Computed values

compound  system  theory  remark  binding energy (positive if bound) relative to interstitial F 5.8 Å into the amorphous In2O3, Fermi level at the CBM of amorphous In2O3 [eV]
Sn_In-F complex near the a-HfO2/a-In2O3 interface  within non-crystalline In2O3, 0.3 Å from interface no. 1  HSE  one site in one model; its depth differs with its charge; not checked against measurements  0.07